r2SCAN+rVV10 predicts that the reaction Si-CH3 + HF → Si-F + CH4 of one molecule with one Si-CH3 bond in hydrogenated amorphous SiC with 42 atomic percent hydrogen (simulated as Si40C44H60) (at one 1.88 Å bond picked as typical, with the attacked Si bonded to 4 C, and the leaving C to 3 H and 1 Si at angles of 106°, 108° and 120° to the bond, with the molecule beside it, before it reacts) (remark: the glass is a bond-switching model) has a net Bader charge of the silicon atom under attack of 2.78 e, an atoms-in-molecules (AIM) net charge of the leaving carbon of -0.72 e, a Bader charge on the F atom of the molecule of -0.78 e and a QTAIM charge of the transferred H atom of 0.71 e.

harmonic transition-state theory on rev-vdW-DF2 predicts that CO2 dissociation to CO + O on Rh(111) with 6.0 preadsorbed CO per nm² (1.01 nm² cell) (remark: this method missed its lab check on clean surfaces' barriers) has a log10 k_fwd (s⁻¹) at 200 °C of 2.7, a log10 k_fwd (s⁻¹) at 300 °C of 4.2, a log10 k_fwd (s⁻¹) at 400 °C of 5.3, a lg(k_rev/s⁻¹) at 300 °C, site-normalised, unit coverages of 2.7 and a base-10 logarithm of the reaction probability per incident gas molecule at 300 °C, if not blocked by the layer of -7.6.